DFT results

wurtzite AlN alloyed with Ga and Lu at 16.7% and 16.7% of the cation sites, respectively, stress-free, single Al32Ga8Lu8N48 special quasirandom structure, collective polarization reversal through the hexagonal-BN-like intermediate / GGA-PBEsol (remark: the same calculation in r2SCAN+rVV10 missed its lab check; real films switch at far lower fields) / theoretical intrinsic coercivity from the steepest slope of the polarization-reversal path, forward 23.7 MV/cm / Ec (intrinsic, max. path slope, backward) 23.9 MV/cm
Lu-substituted polar orthorhombic ZrO2 with Lu on 6.25% of cation sites and 1.56% of the O sites vacant to compensate it, (001) layer under equibiaxial strain of +2%, one Zr30Lu2O63 special quasi-random cell, domain-wall-free switching with interchange of spacer and polar sublayers / r2SCAN+rVV10 (remark: this method missed its lab check; the path passes a structure below both polar states; real films switch at far lower fields) / theoretical intrinsic coercivity from the steepest slope of the polarization-reversal path, forward 18.1 MV/cm / Ec (intrinsic, max. path slope, backward) 22.2 MV/cm
wurtzite AlN co-doped with 12.5% Mg and 12.5% Zr on the cation sublattice, with the dopants filling adjacent basal planes one after another, stress-free Al36Mg6Zr6N48 supercell, coherent polarization reversal via the layered hexagonal structure / DFT-LDA (remark: the same calculation in r2SCAN+rVV10 missed its lab check; real films switch at far lower fields) / theoretical intrinsic coercivity from the steepest slope of the polarization-reversal path, forward 22.4 MV/cm / Ec (intrinsic, max. path slope, backward) 21.8 MV/cm
Sc- and H-doped o-Hf0.5Zr0.5O2 (Pca2₁), Sc on 3.12% of cation sites and H on 1.56% of anion sites, unstressed, one Zr16Hf15ScO63H SQS, uniform polarization inversion, polar → tetragonal → reversed polar / r2SCAN meta-GGA (remark: the same calculation in r2SCAN+rVV10 missed its lab check; real films switch at far lower fields) / theoretical intrinsic coercivity from the steepest slope of the polarization-reversal path, forward 13.5 MV/cm / Ec (intrinsic, max. path slope, backward) 13.0 MV/cm
polar orthorhombic (Pca21) ZrO2, (011) film at -1% biaxial strain, uniform polarization reversal with oxygen crossing the cation planes, through Pbcm / r2SCAN meta-GGA (remark: the same calculation in r2SCAN+rVV10 missed its lab check; real films switch at far lower fields) / theoretical intrinsic coercivity from the steepest slope of the polarization-reversal path, forward 14.8 MV/cm / Ec (intrinsic, max. path slope, backward) 14.8 MV/cm
Al- and Cl-doped o-ZrO2 (Pca2₁), Al on 6.25% of cation sites and Cl on 3.12% of anion sites, 0 GPa, one Zr30Al2O62Cl2 quasirandom supercell, spatially uniform +P to −P switching, cross-plane oxygen motion through Pbcm / DFT-LDA (remark: the same calculation in r2SCAN+rVV10 missed its lab check; real films switch at far lower fields) / theoretical intrinsic coercivity from the steepest slope of the polarization-reversal path, forward 15.5 MV/cm / Ec (intrinsic, max. path slope, backward) 15.6 MV/cm